Simulation summary

According to r2SCAN+rVV10, Te (101̄0) (P3₁21) with a Sr₂Nb₅O₉ (001) (P4/mmm) overlayer (remark: this method failed a lab check: work of separation) has a separation work of 0.920 J/m².

According to r2SCAN+rVV10, TiN (100) (Fm3̄m) with a Ti₅Te₄ (110) (I4/m) overlayer has a separation work of 0.814 J/m², a minimum distance across the interface d_min of 2.12 Å and a Φ(film) − Φ(substrate) of 0.993 eV.

According to r2SCAN+rVV10, P6/mmm LaCu2(10-11) on I4/mmm MoSi2(101) has a separation work of 2.84 J/m², a minimum distance across the interface d_min of 2.21 Å and a Φ(film) − Φ(substrate) of -1.96 eV.

At the r2SCAN+rVV10 level, CuAlS₂ (110) (I4̄2d) with a La₂Zr₂O₇ (110) (Fd3̄m) overlayer shows a separation work of 0.937 J/m², a minimum distance across the interface d_min of 1.75 Å and a potential step due to the interface dipole of -1.36 eV.

At the r2SCAN+rVV10 level, Pt₃Si (111̄) (C2/m) with a Ti₃Al (0001) (P6₃/mmc) overlayer shows a separation work of 5.00 J/m², a minimum distance across the interface d_min of 2.52 Å and a Φ(film) − Φ(substrate) of -0.939 eV.

According to r2SCAN+rVV10, Fm-3m Ag(111) on P6/mmm YCo5(0001) has a separation work of 3.22 J/m², a minimum distance across the interface d_min of 2.68 Å and a Φ(film) − Φ(substrate) of 0.0263 eV.

At the r2SCAN+rVV10 level, SrTiO₃ (100) (Pm3̄m) with a PbZrO₃ (100) (Pbam) overlayer shows a separation work of 1.01 J/m², a minimum distance across the interface d_min of 1.96 Å and a potential step due to the interface dipole of -0.477 eV.

At the r2SCAN+rVV10 level, TiAl(101) on LaAlO3(10−10) (rhombohedral perovskite structure) (remark: this method failed a lab check: a work of adhesion's change between two substrates) shows an ideal work of separation (W_sep) of 1.54 J/m², a metal–substrate work of adhesion Wa (not exceeding 2σ_metal) of 1.54 J/m² and a wetting angle of 104 degrees.

At the r2SCAN+rVV10 level, Na₂S (110) (Fm3̄m) with a SmSF (001) (P4/nmm) overlayer, coincidence cell 2 shows a separation work of 0.451 J/m², a minimum distance across the interface d_min of 2.76 Å and a potential step due to the interface dipole of 1.97 eV.

According to r2SCAN+rVV10, Pb(111) on TiO2(101) (rutile structure) (remark: this method failed a lab check: a work of adhesion's change between two substrates) has an ideal work of separation (W_sep) of 0.460 J/m², a metal–substrate work of adhesion Wa (not exceeding 2σ_metal) of 0.459 J/m² and a wetting angle of 90.7 degrees.

According to r2SCAN+rVV10, C2/m HgCdO2(100) on P63mc CdS(11-20) has a separation work of 0.553 J/m², a minimum distance across the interface d_min of 2.28 Å and a potential step due to the interface dipole of -0.388 eV.

According to r2SCAN+rVV10, NaI (100) (Fm3̄m) with a MoS₂ (0001) (P6₃/mmc) overlayer has a separation work of 0.229 J/m², a minimum distance across the interface d_min of 3.64 Å and a potential step due to the interface dipole of 0.0527 eV.